crystal, symmetry, case, functional, remark, result
ZnTe, F-43m, "(111) surface, 21.2 Å slab, with a stepped cut in a cell of 8.65 × 8.65 Å at 60°, on one of the slab's two faces, for the Te atom 0.16 Å below the outermost atom", r²SCAN, may depend on the slab's thickness, Bader charge -0.58 e; minimum Te-Zn distance 2.614 Å
(112̄0) hexagonal zirconium diboride surface, P6/mmm, "AlB2-type structure, 15.8 Å slab, with a stepped cut in a cell of 5.49 × 7.10 Å, on one of the slab's two faces, for the Zr atom 0.85 Å below the outermost atom", r²SCAN, -, Bader charge 1.62 e; minimum Zr-B distance 2.516 Å
(111) cubic aluminum nitride surface, F4̄3m, "20.2 Å slab, with a stepped cut in a cell of 6.18 × 6.18 Å at 60°, on one of the slab's two faces, for the N atom 0.48 Å below the outermost atom", r²SCAN, may depend on the slab's thickness, Bader charge -2.41 e; minimum N-Al distance 1.794 Å
(111) cubic zinc selenide surface, F4̄3m, "19.6 Å slab, with a stepped cut in a cell of 8.02 × 8.02 Å at 60°, on one of the slab's two faces, for the Se atom 0.10 Å below the outermost atom", r²SCAN, may depend on the slab's thickness, Bader charge -0.84 e; minimum Se-Zn distance 2.479 Å